DFT results

crystal	space group	theory	calculated smallest direct gap [eV]
Zn3HgS3Se	Amm2	PBEsol+U	1.102
HfSi5N8	I-4	HSE	4.843